At the harmonic transition-state theory on RPBE//rev-vdW-DF2 level, the reaction AlCpI2* → AlCpI* + I* on Al-terminated D023-ZrAl3(110) shows a decadic logarithm of the forward rate coefficient in s⁻¹ at 200 °C of 11.9, a decadic logarithm of the forward rate coefficient in s⁻¹ at 300 °C of 12.0, a decadic logarithm of the forward rate coefficient in s⁻¹ at 400 °C of 12.0, a base-10 logarithm of the per-site reverse rate constant in s⁻¹ at 300 °C and unit coverages of 7.8 and a common logarithm of the reaction probability per molecule striking the surface from the gas at 300 °C of 0.0.
At the harmonic transition-state theory on rev-vdW-DF2 level, the reaction chd* → cyclo[CH2CHCHCHCHCH]* + H* on Ru(0001) precovered with 1.3 dmpd per nm² (1.59 nm² cell, chd: 1,3-cyclohexadiene, dmpd: 2,4-dimethylpentadienyl) (remark: this method missed its lab check on clean surfaces' barriers; may be too fast, as any rise to the separated fragments isn't counted) shows a decadic logarithm of the forward rate coefficient in s⁻¹ at 200 °C of 12.2, a decadic logarithm of the forward rate coefficient in s⁻¹ at 300 °C of 12.4 and a decadic logarithm of the forward rate coefficient in s⁻¹ at 400 °C of 12.5.
According to harmonic transition-state theory on optB88-vdW//rev-vdW-DF2, dissociation of adsorbed CH3CHCH2 into CH3CHCH* and H* on Si-terminated Mo5Si3(110) (remark: the same calculation in rev-vdW-DF2 missed its lab check on barriers) has a decadic logarithm of the forward rate coefficient in s⁻¹ at 200 °C of 5.4, a decadic logarithm of the forward rate coefficient in s⁻¹ at 300 °C of 6.7, a decadic logarithm of the forward rate coefficient in s⁻¹ at 400 °C of 7.6, a base-10 logarithm of the per-site reverse rate constant in s⁻¹ at 300 °C and unit coverages of 6.4 and a common logarithm of the reaction probability per molecule striking the surface from the gas at 300 °C of -0.1.
According to harmonic transition-state theory on optB88-vdW//rev-vdW-DF2, the reaction Rh(CH2CHCH2)(CO)2* → Rh(CH2CHCH2)(CO)* + CO* on Al/Rh-terminated RhAl(110) precovered with 4.0 C2H5 per nm² (1.01 nm² surface supercell) (remark: the same calculation in rev-vdW-DF2 missed its lab check on clean surfaces' barriers; the layer rearranges into a higher form than its reference, and a lower one may exist; may be too fast, as any rise to the separated fragments isn't counted) has a decadic logarithm of the forward rate coefficient in s⁻¹ at 200 °C of 11.5, a decadic logarithm of the forward rate coefficient in s⁻¹ at 300 °C of 11.7 and a decadic logarithm of the forward rate coefficient in s⁻¹ at 400 °C of 11.9.